{"formula": "Pb₂Fe₂OS₂F₂", "sg": "I4/mmm, tetragonal", "case": "P = 2 GPa", "xc": "r2SCAN meta-GGA", "net spin moment [μ_B/atom]": 0.9}
{"formula": "Ti₄Co₃Cu", "sg": "Pmmm, orthorhombic", "xc": "optB88-vdW", "net spin moment [μ_B/atom]": 0.2}